{"compound": "rhombohedral Sb2Te3", "space_group": "R-3m", "system": "Fe_Sb", "method": "r2SCAN+rVV10", "distance from the Fe atom to its nearest neighbour, Te (charge 0) [Å]": 2.74, "displacement of the Fe atom from the lattice site (charge 0) [Å]": 0.16, "distance from the Fe atom to its nearest neighbour, Te (charge -1) [Å]": 2.73, "displacement of the Fe atom from the lattice site (charge -1) [Å]": 0.15}